First-principles data

Formula; Symmetry; Case; Functional; Remark; Result
amorphous InGaZnO4 of low density (5.53 g/cm³); -; "O atom (neighbours Ga at 1.86 Å (which has 4 O), Zn at 1.96 Å (4 O), Zn at 2.00 Å (4 O), Zn at 2.24 Å (4 O); 2.81 Å from the defect) at interstitial H (charge -1; as H on metal; nearest metals Zn at 1.6 Å, Ga at 2.0 Å, Zn at 3.0 Å, Zn at 3.1 Å and In at 3.2 Å)"; DFT (r2SCAN); "such values missed their lab check; a learned potential made the glass; usually not the lowest form at this charge"; "quadrupole coupling C_Q of ¹⁷O -2.47 MHz; field-gradient asymmetry η 0.61"
initially bare InP(110), after adsorbing 8.2 HF per nm²; -; 1.47 nm² cell; r²SCAN+rVV10; a rebuilt layer, which a real surface needn't reach; "mean Bader charge (added H bonded to 1 P) -0.49 e; mean H-P bond length (added H bonded to 1 P) 1.421 Å"
the reaction Ni(CH2CHCH2)2(g) + 2 SiH3N(CH3)2(g) → NiSi2(s) + 2 CH3CHCH2(g) + 2 CH3NCH2(g) + 3 H2(g); -; -; rev-vdW-DF2; this method missed its lab check, putting depositions too far uphill; "electronic reaction energy -0.11 eV; reaction free energy with each gas at 1 bar (200 °C) -2.92 eV; reaction free energy with each gas at 1 bar (300 °C) -3.44 eV; reaction free energy with each gas at 1 bar (400 °C) -3.97 eV"
bare Co(0001); -; "reaction MoO2Cl2 → MoO2Cl* + Cl* at a full inhibitor layer of aniline (bound by aniline → C6H6N* + ½ H2; 2.0 per nm²), less one molecule per cell,, 1.47 nm² cell, gas at 10 Pa"; transition-state theory on rev-vdW-DF2//r²SCAN+rVV10; "not checked against measurements; from a constrained structure, not a true saddle; the product can fall back, so it assumes a further step that takes 1 s; with estimated vibrations"; "log10 of the net rate per site in s⁻¹, ignoring competing reactions (250 °C) 0.5; log10 of the net rate per site in s⁻¹, ignoring competing reactions (400 °C) 0.4; log10 of the net rate per site in s⁻¹, ignoring competing reactions (550 °C) 0.3"
pair of neutral Au and Pb atoms in vacuum; -; lowest electronic state found, head-on collision, by centre-of-mass energy; scalar-relativistic Hartree-Fock; "not checked against measurements; lacks spin-orbit coupling, which matters here"; "distance of closest approach (at 1 eV) 2.200 Å; distance of closest approach (at 3 eV) 2.066 Å; distance of closest approach (at 10 eV) 1.851 Å; distance of closest approach (at 30 eV) 1.611 Å; distance of closest approach (at 100 eV) 1.331 Å"
In-Ga-O in the amorphous phase (In:Ga at. ratio 1:5); -; Ga atom (bonded to 4 O at 1.84 to 1.87 Å), defect-free, quenched sample 1; DFT (r2SCAN); "such values missed their lab check; a learned potential made the glass"; "quadrupole coupling C_Q of ⁷¹Ga -18.5 MHz; field-gradient asymmetry η 0.07"
SrPdSi; P213; r2SCAN structure; r²SCAN + Boltzmann transport with a constant mean free path; this method missed its lab check; "apparent carrier density from the size of the mean Hall coefficient at 295 K 0.542 ×10²² cm⁻³; Hall mobility at 295 K per nm of mean free path 2.80 cm²/(V s)"
dissociation of adsorbed CH₃OH into adsorbed CH₃O and H on the Al/Rh-terminated RhAl(110) surface; -; -; RPBE//rev-vdW-DF2; not checked against measurements; reaction energy (each species adsorbed separately) -0.43 eV
gaseous TeMe(NHMe); -; name: methyl(methylamido)tellurium; ωB97X-D3(BJ); -; zero-point energy 2.487 eV
NbSi₂; P6₂22, hexagonal; freestanding 0.66-nm-thick (0001)-oriented thin film, 3 atomic layers, 300 K, current along [11-20]; DFT (r2SCAN); not checked against measurements; "ballistic conductance per width 4.98 G₀/nm; ballistic conductance per cross-sectional area 0.586 ×10¹⁵ S/m²; ratio to the bulk's ballistic conductance per area 1.64; ratio to the bulk's conductivity (at the same constant relaxation time) 1.37"
wurtzite GaN; P6₃mc, hexagonal; diffusion of interstitial Ru, path: the lowest for long-range travel within one plane, charge +2; DFT-PBEsol; "a change of spin could lower the barrier; not checked against measurements"; "migration barrier 2.37 eV; migration volume (positive if pressure raises the barrier) 7.4 Å³; slope of the migration barrier with tensile biaxial strain in the (001) plane 15 meV/%; slope of the migration barrier with tensile strain under uniaxial stress along [100] (minimum over orientations) -15 meV/%; slope of the migration barrier with tensile strain under uniaxial stress along [100] (maximum over orientations) 44 meV/%"
amorphous SiO₂ with 4.1 OH per 100 Å² of surface; -; reaction O-H* + B2H6 → O-BH2* + BH3* + H2 (with further changes of bonds), 1.45 nm² cell; rev-vdW-DF2//r²SCAN+rVV10; "not checked against measurements; one patch of a glass that a learned potential made; the slab has a lower form"; reaction energy (from the separated reactants to the separated products, with the surface annealed) -0.18 eV
gaseous Ni(MeCp); -; name: (methylcyclopentadienyl)nickel; B2GP-PLYP-D3(BJ)//ωB97X-D3(BJ); not checked against measurements; vertical electron affinity 0.65 eV
β-Si₃N₄; P6₃/m, hexagonal; Agᵢ, net spin 1 μB at charge -2 and 0 μB at charge -3; HISS; one charge is never the lowest (negative U); "mass-weighted displacement ΔQ between the charge states (-2/-3) 1.26 amu^½ Å; largest displacement of an atom between the charge states (-2/-3) 0.11 Å"
CH₃C(CH₂)CH₂(a) → CH₃C(CH)CH₂(a) + H(a) on the Al-terminated (110) face of Al₃Ta; -; -; RPBE//rev-vdW-DF2; not checked against measurements; reaction energy (each species adsorbed separately) 1.27 eV
B-substituted wurtzite AlN (4.17% cation-site substitution); -; (0001) film at +1% biaxial strain, one quasi-random Al46B2N48 cell, lowest unconstrained path found for polarization reversal in 48 formula units; DFT-PBEsol; not checked against measurements; switching barrier 80.7 meV per formula unit
anatase-type TiO₂ with a clean exposed (101) plane; -; ordered monolayer of the amine C10H6F17N (R-NH2 → RNH2*, R = 1H,1H,2H,2H-perfluorodecyl), 3.45 molecules per nm², 2 per cell; BEEF-vdW on rev-vdW-DF2 geometries; "this kind of calculation missed its lab check; such changes were mostly too negative"; change in work function on coating (the step in the vacuum level, with no band bending) -0.94 eV
gas-phase oxidative addition of H₂O to Mo(CO)₅ to form MoH(OH)(CO)₅; -; -; transition-state theory with Eckart tunneling on PW6B95-D3(BJ)//ωB97X-D3(BJ); "the same calculation in ωB97M-V missed its lab check on rates; may be far slower at low pressure"; "log10 of the rate constant in cm³ molecule⁻¹ s⁻¹ (100 °C, high-pressure limit) -28.7; log10 of the rate constant in cm³ molecule⁻¹ s⁻¹ (200 °C, high-pressure limit) -25.4; log10 of the rate constant in cm³ molecule⁻¹ s⁻¹ (300 °C, high-pressure limit) -23.1; log10 of the rate constant in cm³ molecule⁻¹ s⁻¹ (400 °C, high-pressure limit) -21.5"
reaction Ru(tmm)(CO)3* → Ru(tmm)(CO)2* + CO* on Ru(0001) precovered with 10.1 O per nm²; -; 1.59 nm² cell, tmm: trimethylenemethane; optB88-vdW//rev-vdW-DF2; the same calculation in rev-vdW-DF2 missed its lab check on clean surfaces' barriers; "activation barrier from the adsorbed reactant 0.26 eV; energy of the transition state relative to the gas-phase reactant -1.19 eV"
gaseous LiCp; -; -; PBE0-D3(BJ); -; "Li-C distance (centre to ligand) 2.085 Å; intrinsic atomic orbital charge on the central Li 0.93 e; Bader charge on the central Li 0.87 e"
H-loss channel forming GaH₂(CO)⁻ in DEA to gaseous GaH₃(CO); -; -; B2GP-PLYP-D3(BJ)//ωB97X-D3(BJ); not checked against measurements; thermochemical threshold energy at 0 K 2.03 eV
SiO₂ on Si₀.₅Ge₀.₅(001) with the in-plane lattice parameter of the Si₀.₅Ge₀.₅ fixed to that of Si; -; Si dangling bond (backed by two Si and one Ge, a model of the Pb1 centre) near the interface, 1.0 Å into the Si0.5Ge0.5 from interface 1, total charge 0, reaction: Si• + H2 → Si-H + H; RPBE + transition-state theory with a kT/h prefactor; "one path at one site in one model; the same calculation in HSE06 missed its lab check"; "log10 of the zero-point-corrected forward rate per second (at 125 °C) -2.3; log10 of the zero-point-corrected forward rate per second (at 400 °C) 4.2; log10 of the zero-point-corrected reverse rate per second (at 125 °C) 10.4; log10 of the zero-point-corrected reverse rate per second (at 400 °C) 11.7"
SrAg₅; P6/mmm, hexagonal; (0001) top surface, current along [11-20], single crystal with fully diffuse surfaces; r²SCAN + a Boltzmann size-effect model; "not checked against measurements; its bulk resistivity comes from a calculation that missed its lab check"; "thin-film resistivity at 295 K (5 nm thick) 21.8 μΩ cm; thin-film resistivity at 295 K (10 nm thick) 16.5 μΩ cm; thin-film resistivity at 295 K (20 nm thick) 13.4 μΩ cm"
C2H5 adsorbed on Al/Ni-terminated NiAl(110); -; -; rev-vdW-DF2; -; "net Bader charge on the adsorbate -0.62 e; work function change on adsorption (one adsorbate per 0.94 nm²) -0.09 eV; highest harmonic wavenumber of the adsorbate 2972 cm-1"
Si0.5Ge0.5(100)-(2×1), with one H on each dimer atom; -; "Si atom (in F2Si; bonded to 2 F, and to Si and Ge of the surface) of reacted SiF2 (inserted into a surface Ge-Si bond), coverage 0.82 per nm²"; r²SCAN ΔSCF on r²SCAN+rVV10 geometries; "its lab check passed, but had no case like this; one random arrangement of the alloy; other products may be lower"; "core-level Si 2p3/2 binding energy (from the vacuum level of the adsorbate-free surface, calibrated to one measured line) 106.29 eV; core-level Si 2p3/2 binding-energy shift (relative to the substrate's own line) 2.33 eV; initial-state part of the Si 2p3/2 shift (relative to the substrate's own line) 1.26 eV; final-state (screening) part of the Si 2p3/2 shift (relative to the substrate's own line) 1.07 eV"
zinc-blende CdS; -; Ag_Cd; hybrid DFT (HSE06); this charge state isn't settled; "distance from the Ag atom to its nearest neighbour, S (charge +1) 2.41 Å; displacement of the Ag atom from the lattice site (charge +1) 0.90 Å"
Ge; Fd-3m, cubic; glide on (111) with slip vector 1/2[1-10], in the shuffle set, under 3% tensile strain along the plane's normal, counting the work against that constant stress; HSE06 on r²SCAN geometries; "not checked against measurements; the cell has little or no gap"; unstable stacking fault energy (relaxed only along the normal) 1526 mJ/m²
first transition state in the aqueous cleavage of the Si-O bond of Si(OSi(OH)3)2F-OSi(OH)3 (a cluster model of SiO2) by water (helped by H3PO4); -; "3 further explicit waters, etchant at 1 mol/L, associative path; at this point: Si-O forms"; ωB97M-V/SMD//B3LYP-D4; -; "Si-O Wiberg bond order (bond to the leaving group) 0.71; intrinsic atomic orbital charge on the central Si 1.98 e; intrinsic atomic orbital charge on the leaving O -1.02 e; Si-O Wiberg bond order (forming bond) 0.24"
bare α-Al2O3(0001); -; reaction Al* + iPrOH(g) → Al(OiPr)* + H* (on O) at a top Al atom (originally bonded to 3 O), 1.37 nm² cell; r²SCAN+rVV10; not checked against measurements; reaction energy of the ligand's uptake -1.89 eV
bare (-111) surface of the monoclinic polymorph of ZrO₂; -; ordered monolayer of the thiol C8H18S (R-SH → RS* + H*, R = octyl, H* on a surface anion), 2.25 molecules per nm², 1 per cell; rev-vdW-DF2; "this kind of calculation missed its lab check; such changes were mostly too negative"; change in work function on coating (the step in the vacuum level, with no band bending) -0.76 eV
elementary step SiF₂CH₃* → CH₃* + SiF₂* on Si-terminated RhSi(011) in the MnP structure (b < a < c setting); -; -; rev-vdW-DF2; this method missed its lab check; activation barrier from the adsorbed reactant 0.60 eV
gaseous GeMe(NH2)3; -; name: triamino(methyl)germane; ωB97M-V//ωB97X-D3(BJ); -; change in the cation's energy on relaxing from the neutral's geometry -0.69 eV